First-principles data

crystal, symmetry, case, functional, result
cubic La3Au3Sb4, I-43d, "temperature: 900, carriers: holes, doping: 19", r²SCAN, AMSET p-type PF_best/PF_worst at 900 K and the optimal doping for the best axis 1.0; peak p-type ZT at 900 K with an assumed lattice thermal conductivity 1.96; hole deformation potential Ξh 1.1 eV; electronic contribution to the dielectric constant as entered in AMSET 22.5
orthorhombic Sr3As4, Fdd2, "temperature: 900, carriers: holes, doping: 19", r²SCAN, AMSET p-type PF_best/PF_worst at 900 K and the optimal doping for the best axis 4.3; peak p-type ZT at 900 K with an assumed lattice thermal conductivity 0.42; hole deformation potential Ξh 1.6 eV; electronic contribution to the dielectric constant as entered in AMSET 9.6; low-frequency dielectric constant used as input to AMSET 15.9; effective polar phonon frequency in energy units 19 meV